Computed values

Within RPBE on r2SCAN geometries, Si diffusing by the vacancy mechanism in AlTi<sub>2</sub>C [P6<sub>3</sub>/mmc] (substitutional on the Al site, paired with V_Al) (remark: the same calculation in r2SCAN missed its lab check; diffusion in real samples may be far faster) is found to have an activation energy of diffusion with equilibrium vacancies (against bulk Al) of 3.52 eV.
Within RPBE on r2SCAN geometries, Cu diffusing by the vacancy mechanism in Nb [Im-3m] (substitutional on the Nb site, paired with V_Nb) (remark: the same calculation in r2SCAN missed its lab check on differences between solutes) is found to have an activation energy of diffusion with equilibrium vacancies of 3.27 eV and an activation energy of diffusion at a fixed vacancy concentration of 0.66 eV.
Within RPBE on r2SCAN geometries, Si diffusing by the vacancy mechanism in TaC [Fm-3m] (substitutional on the Ta site, paired with a Ta vacancy, chemical potentials limited by the elemental phases or spontaneous vacancy formation, competing compounds neglected) (remark: the same calculation in r2SCAN missed its lab check; a saddle isn't fully relaxed; diffusion in real samples may be far faster) is found to have an activation energy of diffusion with equilibrium vacancies (Ta-rich) of 6.58 eV and an activation energy of diffusion with equilibrium vacancies (C-rich) of 6.16 eV.
Within r²SCAN, Mn diffusing by the vacancy mechanism in WC [P-6m2] (substitutional on the W site, paired with a W vacancy, chemical potentials limited by the elemental phases or spontaneous vacancy formation, competing compounds neglected) (remark: this method missed its lab check; diffusion in real samples may be far faster) is found to have an activation energy of diffusion with equilibrium vacancies (W-rich) of 9.94 eV and an activation energy of diffusion with equilibrium vacancies (C-rich) of 9.48 eV.
Within RPBE on r2SCAN geometries, Cu diffusing by the vacancy mechanism in Ti<sub>2</sub>CN [I4<sub>1</sub>/amd] (ordered compound, not a random alloy, X_Ti–V_Ti pair (X = migrating atom)) (remark: the same calculation in r2SCAN missed its lab check; diffusion in real samples may be far faster) is found to have an activation energy of diffusion with equilibrium vacancies (against bulk Ti) of 8.40 eV.
Nb diffusing by the vacancy mechanism in ScAl<sub>3</sub> [Pm-3m] (substitutional on the Al site, paired with an Al vacancy, chemical potentials limited by the elemental phases or spontaneous vacancy formation, competing compounds neglected) was studied in optB86b-vdW on r2SCAN geometries (remark: the same calculation in r2SCAN missed its lab check; sensitive to the numerical settings; diffusion in real samples may be far faster), where its activation energy of diffusion with equilibrium vacancies (Al-rich) equals 2.64 eV and its activation energy of diffusion with equilibrium vacancies (Sc-rich) equals 2.00 eV.
Si diffusing by the vacancy mechanism in Ti [P6<sub>3</sub>/mmc] (substitutional on the Ti site, paired with V_Ti) was studied in PBEsol on r2SCAN geometries (remark: the same calculation in r2SCAN missed its lab check on differences between solutes), where its activation energy of diffusion with equilibrium vacancies equals 3.29 eV and its activation energy of diffusion at a fixed vacancy concentration equals 1.07 eV.
Within optB86b-vdW on r2SCAN geometries, Ni diffusing by the vacancy mechanism in Ta<sub>2</sub>N [P-31m] (substitutional on the Ta site, paired with a Ta vacancy, chemical potentials limited by the elemental phases or spontaneous vacancy formation, competing compounds neglected) (remark: the same calculation in r2SCAN missed its lab check; diffusion in real samples may be far faster) is found to have an activation energy of diffusion with equilibrium vacancies (Ta-rich) of 5.49 eV and an activation energy of diffusion with equilibrium vacancies (N-rich) of 3.94 eV.